Formula; Space group; Method; ΔE_f [eV per atom]
LiZn2GaO4; #7; DFT (r2SCAN); -1.9
Sr2Pb; #62; r2SCAN+rVV10; -0.7
Mn3GeN; #140; DFT (r2SCAN); -0.4
NbTeSe; P3m1; r2SCAN+rVV10; -0.7
AcScO3; #62; DFT (r2SCAN); -3.8
BaInSn4; #191; DFT (r2SCAN); -0.3
chalcopyrite InGaP2; -; r2SCAN+rVV10; -0.4
ThCoAl; #12; DFT (PBEsol); -0.5
ZrMoP; P-62m; DFT (r2SCAN); -1.1
MgAl2HfN4; #160; DFT (r2SCAN); -1.6
NaV2S4; C2/m; DFT (PBEsol); -1.1
Rb2Pd(CN)4; P-1; hybrid DFT (HSE06); -0.1